crystal & symmetry & case & method & remark & result \\
\hline
A15 Nb3Si & Pm-3n & r2SCAN structure & r²SCAN+SOC & the lattice has imaginary phonons at 295 K in one or more functionals & ballistic conductance per unit area across the (001) plane 0.729 ×10¹⁵ S/m²; ballistic conductance per unit area across the (110) plane 0.783 ×10¹⁵ S/m²; ballistic conductance per unit area across the (111) plane 0.803 ×10¹⁵ S/m² \\
SrNiGe2 & Cmcm & after r2SCAN structural relaxation, unit cell with c < a < b & DFT (PBEsol) & - & ballistic conductance per unit area across the (001) plane 0.705 ×10¹⁵ S/m²; ballistic conductance per unit area across the (100) plane 0.566 ×10¹⁵ S/m²; ballistic conductance per unit area across the (010) plane 0.377 ×10¹⁵ S/m²; ballistic conductance per unit area across the (110) plane 0.560 ×10¹⁵ S/m²; ballistic conductance per unit area across the (101) plane 0.631 ×10¹⁵ S/m²; ballistic conductance per unit area across the (011) plane 0.692 ×10¹⁵ S/m² \\
Rh2As & Fm-3m & - & TASK & not checked against measurements & ballistic conductance per unit area across the (001) plane 0.749 ×10¹⁵ S/m²; ballistic conductance per unit area across the (110) plane 0.711 ×10¹⁵ S/m²; ballistic conductance per unit area across the (111) plane 0.723 ×10¹⁵ S/m²; direction-averaged specific Sharvin conductance 0.725 ×10¹⁵ S/m² \\
CaIrSi3 & I4mm & at the r2SCAN equilibrium geometry & hybrid DFT (HSE06) & - & ballistic conductance per unit area across the (001) plane 0.499 ×10¹⁵ S/m²; ballistic conductance per unit area across the (100) plane 0.431 ×10¹⁵ S/m²; ballistic conductance per unit area across the (110) plane 0.445 ×10¹⁵ S/m²; ballistic conductance per unit area across the (101) plane 0.456 ×10¹⁵ S/m²; ballistic conductance per unit area across the (111) plane 0.448 ×10¹⁵ S/m² \\
CsCl-type RuSi & Pm-3m & - & r²SCAN+SOC & not checked against measurements & ballistic conductance per unit area across the (001) plane 0.417 ×10¹⁵ S/m²; ballistic conductance per unit area across the (110) plane 0.408 ×10¹⁵ S/m²; ballistic conductance per unit area across the (111) plane 0.412 ×10¹⁵ S/m²; direction-averaged specific Sharvin conductance 0.411 ×10¹⁵ S/m² \\
NaAuSn & Pnma & r2SCAN structure, axes b < a < c & r²SCAN+SOC & - & ballistic conductance per unit area across the (001) plane 0.286 ×10¹⁵ S/m²; ballistic conductance per unit area across the (100) plane 0.212 ×10¹⁵ S/m²; ballistic conductance per unit area across the (010) plane 0.345 ×10¹⁵ S/m²; ballistic conductance per unit area across the (110) plane 0.315 ×10¹⁵ S/m²; ballistic conductance per unit area across the (101) plane 0.265 ×10¹⁵ S/m²; ballistic conductance per unit area across the (011) plane 0.337 ×10¹⁵ S/m² \\
Cu2SnTe3 & Imm2 & r²SCAN geometry, a < c < b setting & r²SCAN+SOC & without dispersion, so weakly bound layers or chains may lie too far apart; its Fermi surface is small, so slight doping could change this greatly; it has a gap, or nearly one, in some functional, so may be no metal & ballistic conductance per unit area across the (001) plane 0.0299 ×10¹⁵ S/m²; ballistic conductance per unit area across the (100) plane 0.0384 ×10¹⁵ S/m²; ballistic conductance per unit area across the (010) plane 0.0268 ×10¹⁵ S/m²; ballistic conductance per unit area across the (110) plane 0.0373 ×10¹⁵ S/m²; ballistic conductance per unit area across the (101) plane 0.0384 ×10¹⁵ S/m²; ballistic conductance per unit area across the (011) plane 0.0311 ×10¹⁵ S/m² \\
Ni3AuSi6 & R-3m & r2SCAN structure & r²SCAN+SOC & - & ballistic conductance per unit area across the (0001) plane 0.226 ×10¹⁵ S/m²; ballistic conductance per unit area across the (10-10) plane 0.516 ×10¹⁵ S/m²; ballistic conductance per unit area across the (11-20) plane 0.492 ×10¹⁵ S/m²; ballistic conductance per unit area across the (10-11) plane 0.514 ×10¹⁵ S/m² \\
Y3Ge5 & Fdd2 & r2SCAN structure, axes a < c < b & DFT (PBEsol) & - & ballistic conductance per unit area across the (001) plane 0.159 ×10¹⁵ S/m²; ballistic conductance per unit area across the (100) plane 0.249 ×10¹⁵ S/m²; ballistic conductance per unit area across the (010) plane 0.343 ×10¹⁵ S/m²; ballistic conductance per unit area across the (110) plane 0.264 ×10¹⁵ S/m²; ballistic conductance per unit area across the (101) plane 0.247 ×10¹⁵ S/m²; ballistic conductance per unit area across the (011) plane 0.260 ×10¹⁵ S/m² \\
Lu6MoSb2 & P-62m & r2SCAN structure & DFT (PBEsol) & without dispersion, so weakly bound layers or chains may lie too far apart & ballistic conductance per unit area across the (0001) plane 0.0680 ×10¹⁵ S/m²; ballistic conductance per unit area across the (10-10) plane 0.112 ×10¹⁵ S/m²; ballistic conductance per unit area across the (11-20) plane 0.114 ×10¹⁵ S/m²; ballistic conductance per unit area across the (10-11) plane 0.0828 ×10¹⁵ S/m² \\
LaZn4 & Cmcm & after r2SCAN structural relaxation, unit cell with c < a < b & hybrid DFT (HSE06) & - & ballistic conductance per unit area across the (001) plane 0.474 ×10¹⁵ S/m²; ballistic conductance per unit area across the (100) plane 0.411 ×10¹⁵ S/m²; ballistic conductance per unit area across the (010) plane 0.401 ×10¹⁵ S/m²; ballistic conductance per unit area across the (110) plane 0.406 ×10¹⁵ S/m²; ballistic conductance per unit area across the (101) plane 0.445 ×10¹⁵ S/m²; ballistic conductance per unit area across the (011) plane 0.464 ×10¹⁵ S/m² \\
LiB & P63/mmc & at the r2SCAN equilibrium geometry & DFT (r2SCAN) & the lattice has imaginary phonons at 295 K in one or more functionals & ballistic conductance per unit area across the (0001) plane 0.759 ×10¹⁵ S/m²; ballistic conductance per unit area across the (10-10) plane 0.205 ×10¹⁵ S/m²; ballistic conductance per unit area across the (11-20) plane 0.209 ×10¹⁵ S/m²; ballistic conductance per unit area across the (10-11) plane 0.573 ×10¹⁵ S/m² \\
ordered Mg0.5Cd0.5Ag & Fm-3m & at the r2SCAN equilibrium geometry & hybrid DFT (HSE06) & - & ballistic conductance per unit area across the (001) plane 0.802 ×10¹⁵ S/m²; ballistic conductance per unit area across the (110) plane 0.786 ×10¹⁵ S/m²; ballistic conductance per unit area across the (111) plane 0.828 ×10¹⁵ S/m² \\
Ca2Ni3Ge2 & Pmma & r2SCAN structure, axes b < c < a & DFT (r2SCAN) & - & ballistic conductance per unit area across the (001) plane 0.139 ×10¹⁵ S/m²; ballistic conductance per unit area across the (100) plane 0.377 ×10¹⁵ S/m²; ballistic conductance per unit area across the (010) plane 0.496 ×10¹⁵ S/m²; ballistic conductance per unit area across the (110) plane 0.488 ×10¹⁵ S/m²; ballistic conductance per unit area across the (101) plane 0.280 ×10¹⁵ S/m²; ballistic conductance per unit area across the (011) plane 0.442 ×10¹⁵ S/m² \\
LaPd & Cmcm & - & RPBE & not checked against measurements & ballistic conductance per unit area across the (001) plane 0.691 ×10¹⁵ S/m²; ballistic conductance per unit area across the (100) plane 0.518 ×10¹⁵ S/m²; ballistic conductance per unit area across the (010) plane 0.473 ×10¹⁵ S/m²; ballistic conductance per unit area across the (110) plane 0.532 ×10¹⁵ S/m²; ballistic conductance per unit area across the (101) plane 0.640 ×10¹⁵ S/m²; ballistic conductance per unit area across the (011) plane 0.657 ×10¹⁵ S/m² \\
La4C2Br5 & Immm & r2SCAN-relaxed structure, a < b < c & LAK & without dispersion, so weakly bound layers or chains may lie too far apart & ballistic conductance per unit area across the (111) plane 0.173 ×10¹⁵ S/m² \\